DFT results

According to r²SCAN on HSE06 geometries, Pd on Mg's site in MgO (Fm-3m) (charge 0, spin 1, about Oh symmetry, nucleus: Pd with 6 O at 2.20 Å, part of the defect and with the most spin) (remark: transition-metal guests' couplings missed their lab check; the orbital term is left out, and may be large) has an axial ¹⁰⁵Pd hyperfine coupling b (A∥ = a + 2b) of 0.00 MHz.
At the HSE06 hybrid DFT level, an O atom (bonded to 2 Si at 1.57 to 1.75 Å with an angle of 136°; 2.3 Å from the defect's centre; 3.1 Å into the amorphous SiO2 from the interface) at interstitial H (charge -1; 4.5 Å into the amorphous SiO2 from the interface) in a stack of SiO2 on (001)-oriented Si0.75Ge0.25 strained to match the silicon lattice (remark: one small model of the interface; the alloy is an ordered stand-in) shows an intrinsic-atomic-orbital (IAO) charge of O (ground state) of -0.94 e.
At the HISS level, a near-interfacial O vacancy in the am-Al2O3/ZnO(11-20) heterostructure (0.8 Å into the amorphous Al2O3 from interface 2, at a site bonded to 2 Al + 1 Zn, Fermi level at the VBM of ZnO, against O2 molecules) (remark: one site in one model; not converged with the cell's size; not checked against measurements) shows a formation energy (charge +1) of 3.35 eV and a formation energy (charge 0) of 6.30 eV.
According to HSE06 hybrid DFT, monoclinic (P21/c) ZrO2 with Y on 12.5% and Si on 6.25% of cation sites and compensating vacancies on 3.12% of O sites (relaxed lattice parameters and positions (zero stress), one Zr26Y4Si2O62 SQS, no configurational averaging) (remark: not checked against measurements; the monoclinic phase is strongly distorted) has a shortest edge of the pseudocubic cell of 5.184 Å, a middle edge of the pseudocubic cell of 5.207 Å and a longest edge of the pseudocubic cell of 5.384 Å.